DFT results

[HSE] ScZrRuIn [P4mm], Ti substituting for Sc, 1 in 8: theoretical occupied-unoccupied gap = 0.000 eV
[HSE12] BaSi2 [P6/mmm]: electronic DOS in a window of about ±0.4 eV centered on the Fermi energy = 0.428 states/eV per atom
[LDA+U] CsZnAs(010) [C2/m], 8.3 Å thick film (remark: doubtful: it includes the strain energy of another functional's geometry): surface energy per unit area = 0.49 J m-2
[GGA-PBEsol] GdCuO2, film with its surfaces parallel to the (11-20) planes, film thickness ~7 Å, plane indexed on the ordered lattice, Co replacing the outermost Gd atoms: ionization energy = 4.95 eV
[GGA-PBEsol] In3GaP2Sb2 [P3m1], Sn at the In position (next to 3 P and 1 Sb), 16.7% Sn doping (remark: doubtful): net spin magnetic moment per cell = 0.100 Bohr magnetons, largest on-site spin moment = 0.028 Bohr magnetons
[r2SCAN+D3(BJ)] InGa3TeSe2S [Pm]: mean atomic volume = 26.8 Å³/atom
[HSEsol] Cs2KI3, film with its surfaces parallel to the (11-20) planes, ~10 Å thick ({110} of the parent cubic lattice), outermost Cs replaced by Na: theoretical band gap Eg = 3.90 eV
[HISS] Cd2HgS2Se(100) [Cmc21], 18.9 Å thick film: ionization energy = 6.52 eV
[PBEsol+DMFT] RhAsS(010) [Pca21], 5.8 Å thick film: largest local d moment surviving at long times in the paramagnet = 0.000 Bohr magnetons, largest instantaneous d-shell magnetic moment = 1.187 Bohr magnetons
[HSE] Zr2Pd2AlSb [I-42d], (110) surface, 6.6 Å film: theoretical band gap Eg = 0.00 eV
[HSE] LaAgF4 [P4/mmm]: unit-cell parameter a = 4.075 angstrom, c lattice constant = 5.900 angstrom, calculated density = 5.470 g/cm3, mean NN distance = 2.461 angstrom, min. internuclear distance = 2.432 angstrom
[GGA-PBEsol] GeSiN2O [Cc]: formation energy per atom = -1.14 eV/atom
[r²SCAN] Co6CuAg [Pmm2]: formation energy per atom = 0.20 eV/atom
[r²SCAN] CoCu3Al4 [P4/mmm], Si at the Al position (next to 6 Al and 8 Cu), on 1 of 16 sublattice sites: unit-cell parameter a = 2.920 angstrom, c lattice constant = 11.73 angstrom, mean dopant-site bond length (CN = 14) = 2.702 angstrom, relative change in volume per atom = -0.147 %
[HSE] Ag3Cu(100) [P4/nmm], 5.7 Å thick film: WF = 4.10 eV
[GGA-PBEsol] wolframite-type NiMoO4, N at the O position (next to 1 Mo and 2 Ni), on 1 of 16 sublattice sites (remark: not the ground state): net spin magnetic moment per cell = 6.959 Bohr magnetons, largest on-site spin moment = 1.411 Bohr magnetons